Simulation summary

HSE06 predicts that a defect pair of a N substitutional on C and an O substitutional on C in 4H-carborundum (hh configuration (hexagonal C site + hexagonal C site), total magnetic moment 0 μB for q = +3 and 1 μB for q = +2) (remark: the pair isn't bound at some charges; such values missed their lab check) has an emission width at 0 K (hole capture at charge +2) of 0.40 eV.
HSE06 predicts that a defect pair of a Ti substitutional on Hf and a vacant O site in monoclinic hafnium(IV) oxide (P2$_1$/c, monoclinic) (O site type: 3 × Hf at mean 2.08 Å, spin polarization 0 μB at q = +2 and 1 μB at q = +1) (remark: the host also self-traps holes; such values missed their lab check) has an emission width at 0 K (hole capture at charge +1) of 0.56 eV.
DD-r2SCAN predicts that Al on Si's site next to interstitial C in diamond cubic Si (Fd-3m) (net spin 0 μB at charge +1 and 1 μB at charge 0, in a metastable form at charge 0) (remark: it has rearranged away from the named sites; the same atoms are lower as another defect; such values missed their lab check) has an emission width at 0 K (electron capture at charge +1) of 0.09 eV and an emission width at 0 K (hole capture at charge 0) of 0.08 eV.